Computed values

Task: estimate the HSE result for CaMnGe2O7 (C2).
Answer: length of lattice vector a 6.784 Å, unit-cell edge length b 8.272 Å and c 4.694 Å